crystal, space group, system, theory, remark, highest-frequency Γ mode without LO–TO splitting [cm-1]
SnSe (tin monoselenide), -, "2D slab, under an in-plane biaxial strain of +1.5%", GGA-PBE, without LO-TO splitting, 197
CuPt-ordered Ga0.5Al0.5As, -, 0.5 GPa, GFN1-xTB (tight binding), without LO-TO splitting, 327
δ-titanium mononitride, -, under uniaxial strain of -2% in the [001] direction, GGA-PBEsol, without LO-TO splitting, 598
ordered Ge0.75Si0.25, P63mc, +4.5% [0001]/[1-100] shear strain, GFN1-xTB (tight binding), without LO-TO splitting, 328
sodium lanthanum tin oxide (NaLaSn2O6), I-42m, -, MACE-MPA-0 (machine-learned potential), without LO-TO splitting, 717
ordered ZnTe0.75Se0.25, Pm-3m, -, SevenNet-l3i5 (machine-learned potential), without LO-TO splitting, 122
Sn3Ge5, P3m1, at 2 GPa, GFN1-xTB (tight binding), without LO-TO splitting, 250
ordered Cs0.5K0.5Cl0.5I0.5, R3m, +3.38% [1-100]/[0001] shear strain, GGA-PBE, without LO-TO splitting, 116
ordered InP0.5As0.25Sb0.25, R3m, -, MACE-MPA-0 (machine-learned potential), without LO-TO splitting, 304
LiPdGa2 intermetallic, Fm-3m, -, GGA-PBEsol, without LO-TO splitting, 366
ordered InSe0.25S0.75, P3m1, -, PET-MAD-S 1.6+D3(BJ) (machine-learned potential), without LO-TO splitting, 296
lead tin sulfide (PbSnS2), Pmm2, -, GGA-PBEsol, without LO-TO splitting, 141